The 197Au Mössbauer spectrum of Na2Au2Si (space group C2/c) was studied in r²SCAN, where its Au quadrupole splitting equals 3.77 mm/s, its Vzz at the Au nucleus equals 35.0 ×10²¹ V/m² and its gold electric field gradient (EFG) asymmetry parameter equals 0.29.

Within r2SCAN + SOC, Ti2NiB2 (space group Cmmm) is found to have a magnetocrystalline anisotropy coefficient of 0.015 MJ/m³ and a magnetocrystalline anisotropy energy of 0.0050 meV per magnetic atom.

Ti3Au4In (space group P4/mmm) was studied in r²SCAN, where its Vzz at the Au nucleus equals 6.18 ×10²¹ V/m², its gold electric field gradient (EFG) asymmetry parameter equals 0.59, its Au NQCC (absolute value) equals 81.7 MHz and its maximum gold nuclear quadrupole resonance (NQR) frequency equals 43.2 MHz.

Within r2SCAN+rVV10 with HSE06 band edges, a native O interstitial (O_i) in α-Bi2O2(SeO3) (defect formation energy minimized over growth conditions) (remark: further charges may be stable) is found to have a formation energy ΔEf with the Fermi level at the center of the bandgap of 0.63 eV.

CaAu2Ge (space group Cmcm) was studied in r²SCAN, where its Au NQCC (absolute value) equals 197 MHz and its maximum gold nuclear quadrupole resonance (NQR) frequency equals 99.9 MHz.

Within HSE06 + SOC, holes in CuCoZrS4 (space group Imma) is found to have a Seebeck coefficient at 600 K and a carrier concentration of 1e+18 cm⁻³ of 639 μV K⁻¹, a Seebeck coefficient at 600 K and a carrier concentration of 1e+19 cm⁻³ of 443 μV K⁻¹, a Seebeck coefficient at 600 K and a carrier concentration of 1e+20 cm⁻³ of 253 μV K⁻¹ and a Seebeck coefficient at 600 K and a carrier concentration of 1e+21 cm⁻³ of 94 μV K⁻¹.

amorphous silicon-antimony-selenium (5 at.% Si, 21 at.% Sb and 74 at.% Se) was studied in a learned potential (remark: the network and its density may be an artifact of the potential), where its mean coordination number ⟨r⟩ equals 2.367.

Within r²SCAN, FePt2Au (space group R-3m) is found to have an Au NQCC (absolute value) of 62.3 MHz and a maximum gold nuclear quadrupole resonance (NQR) frequency of 31.2 MHz.

Within r²SCAN, BC8 Si (at T = 300 K) is found to have a percentage of lattice thermal conductivity from wave-like tunnelling of 1.

A W dopant on a Nb site (WNb) in Sc11Nb3O24 (space group P1) (at (0.61, 0.08, 0.78), Wyckoff 1a) was studied in r2SCAN with HSE06 band edges (remark: further charges may be stable), where its (1+/0) thermodynamic transition level below the conduction band edge equals 0.88 eV.

Within r2SCAN + SOC, C14H14MnN2O5S2 (space group C2/c) is found to have a magnetocrystalline anisotropy coefficient of 0.0020 MJ/m³ and a magnetocrystalline anisotropy energy of 0.0048 meV per magnetic atom.

I4mm Pb2ZrTiO6(100) [perovskite (110)] on I-42d ZnCN2(100) was studied in r2SCAN+rVV10, where its work of separation per unit area equals 0.66 J m⁻² and its interfacial dipole shift equals -1.20 eV.

NbAs (001) (I41md) on top of ScB2 (10-11) (P6/mmm) was studied in r2SCAN+rVV10 (remark: the work of separation and contact potential missed their lab checks), where its work of separation per unit area equals 1.75 J m⁻² and its contact potential difference V_CPD equals 0.59 eV.

Within r2SCAN+rVV10, CsHg2AuCl8 (space group P-1) is found to have a Hg NQCC (absolute value) of 490 MHz, a maximum mercury nuclear quadrupole resonance (NQR) frequency of 246 MHz, a Vzz at the Au nucleus of -7.56 ×10²¹ V/m², a gold electric field gradient (EFG) asymmetry parameter of 0.15, an Au NQCC (absolute value) of 100 MHz and a maximum gold nuclear quadrupole resonance (NQR) frequency of 50.2 MHz.

KH4C2PO6 (space group P21) was studied in r²SCAN, where its single-axis rms displacement u_rms (K, 298 K) equals 0.153 Å, its single-axis rms displacement u_rms (H, 298 K) equals 0.189 Å, its single-axis rms displacement u_rms (C, 298 K) equals 0.134 Å, its single-axis rms displacement u_rms (P, 298 K) equals 0.116 Å and its single-axis rms displacement u_rms (O, 298 K) equals 0.151 Å.

ZnSe (space group R3m) was studied in r²SCAN, where its single-axis rms displacement u_rms (Zn, 0 K) equals 0.048 Å and its single-axis rms displacement u_rms (Se, 0 K) equals 0.042 Å.

Mg2Fe7O12 (space group C2/c) was studied in r2SCAN+U shifted to the HSE06 gap, where its direct absorption edge (α = 10 μm⁻¹) equals 3.16 eV and its linear absorption coefficient (direct transitions, 589 nm) equals 2.7 per μm.

Within r2SCAN+U, NaCoPO4 (space group P21/c) (at 300 K) is found to have a lattice contribution to the thermal conductivity of 2.4 W/m·K, a kL (no isotope scattering) of 2.4 W/m·K, a lattice thermal conductivity including grain-boundary scattering (100 nm grains) of 1.9 W/m·K, a lattice contribution to the thermal diffusivity of 1.2 mm²/s and a heat-capacity-weighted relative anharmonic linewidth (% of phonon frequency) of 3.0.

Within r²SCAN, Mn(BH4)2 (space group I41/acd) is found to have a mean combined spin moment of each Mn atom and the polarization it induces of 4.96 μ_B.

SrMn2As2 (space group I4/mmm) was studied in r2SCAN + SOC, where its orbital contribution to the Mn magnetic moment with spins oriented along the c axis equals 0.017 μ_B and its orbital moment of Mn for a-axis magnetisation equals 0.015 μ_B.

Within r2SCAN with HSE06 band edges, a Nb dopant on a Ti site (NbTi) in tetragonal PbTiO3 (remark: further charges may be stable) is found to have a (1+/0) thermodynamic transition level above the valence band edge of 2.93 eV and a (1+/0) thermodynamic transition level below the conduction band edge of 0.13 eV.

Ba4Te3 (space group R-3m) was studied in r2SCAN+rVV10, where its net magnetic moment μ equals 0.00 μB/atom.

Within r2SCAN+U, Eu5Si3 (space group I4/mcm) is found to have a Weiss constant θ of 61 K.

Within r²SCAN, Ba3In2OsO9 (space group Immm) is found to have a Vzz at the Os nucleus of -12.6 ×10²¹ V/m², an osmium electric field gradient (EFG) asymmetry parameter of 0.38, an Os NQCC (absolute value) of 262 MHz and a maximum osmium nuclear quadrupole resonance (NQR) frequency of 134 MHz.